First-principles data

r2SCAN meta-GGA predicts that Rh2NpLi (P4/mmm) has a worst-axis ρ_0λ of 22.7 ×10⁻¹⁶ Ω m². r2SCAN meta-GGA predicts that SrMg3Zn2 (P6/mmm) has a worst-axis ρ_0λ of 19.6 ×10⁻¹⁶ Ω m². r2SCAN meta-GGA predicts that Mg4Ag15In (P4/mmm) has a worst-axis ρ_0λ of 11.7 ×10⁻¹⁶ Ω m². r2SCAN meta-GGA gives Rh2NiY2Si3 (Amm2) a worst-axis ρ_0λ of 19.8 ×10⁻¹⁶ Ω m². r2SCAN meta-GGA gives Ga3Ni8Mn4Ge (R-3m) a worst-axis ρ_0λ of 10.4 ×10⁻¹⁶ Ω m² and a current spin polarisation P of 69 %. r2SCAN meta-GGA gives Ti4AgBi (Cmmm) a worst-axis ρ_0λ of 108 ×10⁻¹⁶ Ω m². r2SCAN meta-GGA predicts that C14 Ni3Ta2Si has a worst-axis ρ_0λ of 19.7 ×10⁻¹⁶ Ω m² and a current spin polarisation P of 13 %. r2SCAN meta-GGA gives Al2Pt2PdLa (P-3m1) a worst-axis ρ_0λ of 22.5 ×10⁻¹⁶ Ω m². r²SCAN+rVV10 gives FeCaP (P4/nmm) a worst-axis ρ_0λ of 868 ×10⁻¹⁶ Ω m² and a current spin polarisation P of 7 %. r2SCAN meta-GGA predicts that NiCo2ScC (P4/mmm) has a worst-axis ρ_0λ of 25.8 ×10⁻¹⁶ Ω m² and a current spin polarisation P of 36 %. r2SCAN meta-GGA predicts that Ni2MnCr (I4/mmm) has a worst-axis ρ_0λ of 42.8 ×10⁻¹⁶ Ω m². r2SCAN meta-GGA predicts that InAu2Mg2Sr (P-3m1) has a worst-axis ρ_0λ of 26.6 ×10⁻¹⁶ Ω m². r2SCAN meta-GGA gives Ni2MoV (P4/mmm) a worst-axis ρ_0λ of 9.62 ×10⁻¹⁶ Ω m². r2SCAN meta-GGA gives Cu3PtCa4 (Pmm2) a worst-axis ρ_0λ of 37.4 ×10⁻¹⁶ Ω m². r2SCAN meta-GGA gives RuV12Si3 (Pmmm) a worst-axis ρ_0λ of 22.0 ×10⁻¹⁶ Ω m². r2SCAN meta-GGA predicts that CaAg4Al4 (I4/m) has a worst-axis ρ_0λ of 36.3 ×10⁻¹⁶ Ω m². r2SCAN meta-GGA gives Ir3La3Si2 (Pnma) a worst-axis ρ_0λ of 77.4 ×10⁻¹⁶ Ω m². r2SCAN meta-GGA gives Ga5La (I4/mmm) a worst-axis ρ_0λ of 77.8 ×10⁻¹⁶ Ω m². r2SCAN meta-GGA gives Ga4ZnSc5 (P4/mmm) a worst-axis ρ_0λ of 38.1 ×10⁻¹⁶ Ω m². r2SCAN meta-GGA gives Zn3Pd4Mg2 (C2/m) a worst-axis ρ_0λ of 15.9 ×10⁻¹⁶ Ω m². r2SCAN meta-GGA predicts that Al8Ni2Ca (Pbam) has a worst-axis ρ_0λ of 35.7 ×10⁻¹⁶ Ω m². r2SCAN meta-GGA predicts that Ir2Y3 (R-3c) has a worst-axis ρ_0λ of 26.2 ×10⁻¹⁶ Ω m². r2SCAN meta-GGA predicts that NiBaN (Pnma) has a worst-axis ρ_0λ of 558 ×10⁻¹⁶ Ω m². r2SCAN meta-GGA gives AlHfSc2N (P4/mmm) a worst-axis ρ_0λ of 14.9 ×10⁻¹⁶ Ω m². r2SCAN meta-GGA predicts that SnGaEu (P63/mmc) has a worst-axis ρ_0λ of 96.2 ×10⁻¹⁶ Ω m². r2SCAN meta-GGA predicts that Sc4NiGa (C2/c) has a worst-axis ρ_0λ of 35.0 ×10⁻¹⁶ Ω m² and a current spin polarisation P of 16 %. r2SCAN meta-GGA predicts that ZnSc2S (Cmcm) has a worst-axis ρ_0λ of 23.8 ×10⁻¹⁶ Ω m². r2SCAN meta-GGA predicts that Ca3Pt2Sn7 (Cmmm) has a worst-axis ρ_0λ of 37.6 ×10⁻¹⁶ Ω m². r2SCAN meta-GGA predicts that Al7Ag5Ca (Imm2) has a worst-axis ρ_0λ of 20.9 ×10⁻¹⁶ Ω m². r²SCAN+rVV10 predicts that SnSbTeSe2 (P21/m) has a worst-axis ρ_0λ of 87.4 ×10⁻¹⁶ Ω m². r2SCAN meta-GGA predicts that V4CrNi (P4/mmm) has a worst-axis ρ_0λ of 13.7 ×10⁻¹⁶ Ω m². r²SCAN+rVV10 predicts that La3SrP4 (P2/c) has a worst-axis ρ_0λ of 24.8 ×10⁻¹⁶ Ω m².